DFT results

r2SCAN on PBEsol geometries predicts that Ru randomly substituted for W in WC (space group #187) (W-site fraction 24%, overall site fraction 11.8/100) has a rough share of the projected density of states at the Fermi level (on W) of 54 %, a rough share of the projected density of states at the Fermi level (on C) of 8 % and a rough share of the projected density of states at the Fermi level (on Ru) of 38 %.